Task: estimate the PBE result for Cu4KAs2 [R-3m] (biaxially strained by +3% in the (0001) plane).
Answer: density of states within about 0.2 eV of the Fermi energy 0.330 states/eV per atom, E_strain 16.65 meV/atom and average in-plane stress (σxx + σyy)/2 (tensile > 0) 4.632 GPa

Q: What does PBE give for NiMnAl2 [P4/mmm] (-4.5% (100) biaxial strain, out-of-plane dimension fixed)?
A: The density of states within about 0.2 eV of the Fermi energy is 0.431 states/eV per atom, the average band velocity magnitude at EF is 4.514 10⁵ m/s, the spin polarisation of the electronic states near the Fermi level is -27.02 %, the maximum spin magnetic moment on a single atom is 1.972 μB, the E_strain is 60.07 meV/atom and the average in-plane stress (σxx + σyy)/2 (tensile > 0) is -18.63 GPa.

Task: estimate the LDA result for MoHfSe3Te [P3m1] (biaxially strained by +1% in the (0001) plane).
Answer: density of states within about 0.2 eV of the Fermi energy 0.352 states/eV per atom

Q: What does WC give for AlCuNiRu [P4mm]?
A: The density of states within about 0.2 eV of the Fermi energy is 0.990 states/eV per atom and the average band velocity magnitude at EF is 2.594 10⁵ m/s.

Task: estimate the PBE result for FeSi [P63/mmc].
Answer: density of states within about 0.2 eV of the Fermi energy 1.023 states/eV per atom, average band velocity magnitude at EF 2.780 10⁵ m/s, spin polarisation of the electronic states near the Fermi level -52.90 %, maximum spin magnetic moment on a single atom 1.592 μB and ΔE (vs. P213 phase) 737.1 meV/atom

Task: estimate the rSCAN result for TaCrS4 [P-6m2] (at 2 GPa).
Answer: density of states within about 0.2 eV of the Fermi energy 0.403 states/eV per atom

Q: What does PBEsol give for InTi3C [Pm-3m] (keeping the Sc3InC lattice)?
A: The density of states within about 0.2 eV of the Fermi energy is 0.902 states/eV per atom, the G_VRH is 51.59 GPa, the VRH-averaged elastic modulus E is 118.6 GPa, the second-order elastic constant C11 is 127.9 GPa, the second-order elastic constant C12 is 20.61 GPa and the second-order elastic constant C44 is 50.25 GPa.

Q: What does PBEsol give for Zn4CuO5 [Imm2]?
A: The density of states within about 0.2 eV of the Fermi energy is 0.398 states/eV per atom, the spin polarisation of the electronic states near the Fermi level is -69.99 % and the maximum spin magnetic moment on a single atom is 0.526 μB.

Q: What does r²SCAN give for ordered NiSi0.25Ge0.75 [Pm]?
A: The density of states within about 0.2 eV of the Fermi energy is 0.297 states/eV per atom.

Task: estimate the PBEsol result for Cd3Ag2 [P4/mmm].
Answer: density of states within about 0.2 eV of the Fermi energy 0.241 states/eV per atom

Q: What does PBEsol give for Sr2GeReO6 [P-3m1] (remark: not the ground state)?
A: The density of states within about 0.2 eV of the Fermi energy is 0.242 states/eV per atom and the spin polarisation of the electronic states near the Fermi level is 42.82 %.

Q: What does PBEsol give for SiC (silicon carbide) [P-6m2]?
A: The density of states within about 0.2 eV of the Fermi energy is 0.290 states/eV per atom, the average band velocity magnitude at EF is 10.73 10⁵ m/s and the ΔE (vs. R3m phase) is 1236 meV/atom.